At the r²SCAN level, substitutional In on the Ti site (In_Ti) in monoclinic O6ThTi2 (C2/c, #15) (with 12.5% indium) shows a cell spin magnetic moment of 1 μB.
According to LDA, substitutional Cl on the O site (Cl_O) in tetragonal BaO2 (with 6.25% chlorine) has a cell spin magnetic moment of 1 μB and a largest local magnetic moment (spin contribution) of 0.238 μB.
At the GGA-PBE level, substitutional Pb on the Al site (Pb_Al) in tetragonal AlBN2 (P-4m2, #115) (substituted fraction x = 1/8) shows a cell spin magnetic moment of 0.999 μB and a largest local magnetic moment (spin contribution) of 0.141 μB.
At the SCAN level, substitutional Cd on the Li site (Cd_Li) in rhombohedral F2HLi (R-3m, #166) (substituted fraction x = 1/16) shows a cell spin magnetic moment of 1 μB and a largest local magnetic moment (spin contribution) of 0.293 μB.
At the GGA-PBEsol level, a neutral Li vacancy (site 1 of 2) in Li2TaNbO6 (R3) (40-atom cell) shows a cell spin magnetic moment of 0.999 μB and a largest local magnetic moment (spin contribution) of 0.110 μB.
According to PW91, Al substituting for C in LiC (Immm) (1 in 16) has a cell spin magnetic moment of 0.995 μB and a largest local magnetic moment (spin contribution) of 0.124 μB.
According to r2SCAN+rVV10, a neutral Te-on-Sb antisite in GeBi2Sb2Te7 (P-3m1) (36-atom cell) (remark: doubtful: the moment doesn't fit the electron count, so bands are partly filled on this k-mesh) has a cell spin magnetic moment of 0.556 μB and a largest local magnetic moment (spin contribution) of 0.101 μB.
According to GGA-PBEsol, neutral interstitial N (N_i) in rhombohedral GeN2Zn (R3m, #160) (28-atom supercell) (remark: doubtful: the moment doesn't fit the electron count, so bands are partly filled on this k-mesh) has a cell spin magnetic moment of 0.557 μB and a largest local magnetic moment (spin contribution) of 0.109 μB.
According to PBE+D3, substitutional Cl on the S site (Cl_S) in trigonal Ga2In2SSe3 (P3m1, #156) (substituted fraction x = 1/4) (remark: doubtful: the moment doesn't fit the electron count, so bands are partly filled on this k-mesh) has a cell spin magnetic moment of 0.556 μB and a largest local magnetic moment (spin contribution) of 0.042 μB.
According to LDA, substitutional Cl on the Se site (Cl_Se) in trigonal S3SeTiZr (P3m1, #156) (substituted fraction x = 1/4) (remark: doubtful) has a cell spin magnetic moment of 0.001 μB and a largest local magnetic moment (spin contribution) of 0.000 μB.
According to r²SCAN, a neutral Ga-on-As antisite defect (Ga_As) in ZB AsGa (32-atom supercell) (remark: doubtful: the moment doesn't fit the electron count, so bands are partly filled on this k-mesh) has a cell spin magnetic moment of 0.889 μB and a largest local magnetic moment (spin contribution) of 0.106 μB.
According to GGA-PBEsol, a neutral Co vacancy in TaNbCo4 (F-43m) (24-atom cell) (remark: doubtful) has a cell spin magnetic moment of 0.009 μB and a largest local magnetic moment (spin contribution) of 0.013 μB.
At the LDA level, trigonal Al12As13Ga6P3Si2 (P31m, #157) (middle pair) (remark: doubtful: the moment doesn't fit the electron count, so bands are partly filled on this k-mesh) shows a cell spin magnetic moment of 0.691 μB and a largest local magnetic moment (spin contribution) of 0.038 μB.
At the GGA-PBE level, substitutional Bi on the Sn site (Bi_Sn) in rhombohedral O8SiSn3 (R-3, #148) (substituted fraction x = 1/6) (remark: doubtful: the moment doesn't fit the electron count, so bands are partly filled on this k-mesh) shows a cell spin magnetic moment of 0.873 μB and a largest local magnetic moment (spin contribution) of 0.163 μB.
At the GGA-PBE level, substitutional In on the Ge site (In_Ge) in α-quartz GeO2 (P3_221, #154) (with 16.7% indium) shows a cell spin magnetic moment of 1 μB and a largest local magnetic moment (spin contribution) of 0.140 μB.
At the GGA-PBE level, a neutral Zn vacancy defect (v_Zn) (site 2 of 3) in monoclinic MgO4Zn3 (Pm, #6) (32-atom supercell) shows a cell spin magnetic moment of 1.996 μB and a largest local magnetic moment (spin contribution) of 0.286 μB.